Compound & Space group & Method & Remark & Result \\
\hline
C₃H₅As₃O₈ & Cmc2₁ & LDA & - & calculated band gap 1.59 eV \\
AlV₃C₂N₂ & P-6m2 & PET-OMat-S (machine-learned potential) & without LO-TO splitting & highest Γ-point phonon frequency 724 cm-1 \\
NbS2 & P63mc & PBEsol+DMFT & - & largest long-lived d-shell local moment in the paramagnetic state 0.147 Bohr magnetons; largest instantaneous d-electron local moment 1.676 Bohr magnetons; quasi-particle mass in units of the bare band mass 1.110 \\
PtNi7 & P-6m2 & MS-B86bl & - & magnetization M 0.65 Bohr magnetons per atom \\